| formula | symmetry | method | Curie point temperature [K] | magnetic ordering temperature in the mean-field approximation [K] | paramagnetic Curie–Weiss temperature [K] | magnon bandwidth [meV] |
|---|---|---|---|---|---|---|
| Ag2MnBr6 | Pnnm | r²SCAN | 194 | 219 | 219 | 43 |